DFT results

* GaAs, gallium-site vacancy (VGa), charge 0, spin 3/2, about C3v symmetry, nucleus: As with 4 Ga at 2.45 to 2.47 Å, 7.96 Å from the atom with the most spin, mean of 3 alike: r2SCAN on HSE06 geometries CQ(⁷⁵As) 9.54 MHz, spin density integrated over the atom's Voronoi cell 0.039 electrons